crystal, space group, case, method, remark, substitution energy [eV]
Ruddlesden-Popper Ba2SnO4, I4/mmm, "Ge substituting for O (next to 1 Sn), 1 in 20", BEEF-vdW, doubtful: it includes the strain energy of another functional's geometry, 7.08
kyanite (Al2SiO5), P-1, "Ru substituting for Al (site 1 of 4), 1 in 8", HSE, -, 6.29
Nb3Ir, No. 223, "Ge substitutional on Ir, 1 out of 8", r²SCAN-L, doubtful: it includes the strain energy of another functional's geometry, 0.76
tetragonal Cu2CdGeSe4, -, "Mo substitutional on Ge, 1 out of 5", r²SCAN, -, 0.60
NbMo5PtAg, No. 25, "Au substitutional on Ag, 1 out of 4", r²SCAN, -, -1.02
KCdCO3F, No. 188, "Rb substitutional on K, 1 out of 6", r²SCAN+SOC, -, 0.05
Ca2Pd4ZnGe3, P-4m2, "Ag substituting for Pd (site 1 of 3), 1 in 16", HSE, -, 1.47
Sc6SiSe3S2, No. 12, "Bi substitutional on Sc (site 2 of 2), 1 out of 18", GGA-PBEsol, -, 4.39
WO3, No. 19, "Ta substitutional on W, 1 out of 8", HSE, doubtful: the cell isn't fully relaxed, 0.01
Zr2PdNi3In2, No. 115, "Hf substitutional on Zr, 1 out of 8", HSE, -, 0.06
FeSi-type RuSi, -, "Lu substitutional on Ru, 1 out of 16", r²SCAN, -, 1.16
Ti3PtC2, No. 194, "Si substitutional on C, 1 out of 16", TM, doubtful: it includes the strain energy of another functional's geometry, 3.57
Fe2CoPd9, No. 123, "Zn substitutional on Co, 1 out of 4", vdW-DF2, doubtful: it includes the strain energy of another functional's geometry, -1.20
Hf3AlN, Cmcm, "In substituting for Al, 1 in 6", HSE, -, 0.58
Hf3Sn2S7Se3, No. 156, "Sb substitutional on Se (site 3 of 3), 1 out of 9", r²SCAN+D3(BJ), -, 1.92
Ga2PSb, No. 122, "Ge substitutional on P, 1 out of 10", r²SCAN+SOC, doubtful: it includes the strain energy of another functional's geometry, 1.31